Computed values

Task: estimate the GW (G0W0@PBEsol) result for GaAl2P2As [P3m1] (+3% biaxial (0001) strain at constant perpendicular cell length).
Answer: theoretical smallest direct gap 1.873 eV

Task: estimate the HSE06@PBE result for B3 zinc(II) oxide (at a pressure of 3 GPa).
Answer: theoretical smallest direct gap 2.504 eV
Experiment gives ZnO (zinc blende, F-43m) at ambient pressure a band gap of 3.27 eV.

Q: What does HSE06@PBE give for rock-salt strontium sulphide (ε_biax = -1.5% in the (001) plane)?
A: The theoretical smallest direct gap is 3.906 eV.
Measurements on unstrained SrS (NaCl type, Fm-3m) find a smallest direct gap of 4.83 eV (single crystal, 2 K, direct gap at X point).

Q: What does DFT-PBEsol give for SnSiO4 [I-4]?
A: The theoretical smallest direct gap is 3.503 eV.

Task: estimate the HSEsol result for berndtite (tin(IV) sulfide) [P-3m1] (ε_biax = +1% in the (0001) plane).
Answer: theoretical smallest direct gap 2.306 eV
In the lab, unstrained SnS2 (CdI2 type (C6), P-3m1) shows a smallest direct gap of 2.88 eV (direct transition, optical absorption).

Task: estimate the rev-vdW-DF2 result for α-aluminum trifluoride.
Answer: theoretical smallest direct gap 7.774 eV
When it is measured, the band gap is 11.0 eV (approximate value).

Task: estimate the DFT-PBE result for barium hydride nitride (Ba2NH) [R-3m].
Answer: theoretical smallest direct gap 1.383 eV

Task: estimate the HSE06@PBE result for YAlN2 [P3m1] (ε_biax = -3% in the (0001) plane).
Answer: theoretical smallest direct gap 3.843 eV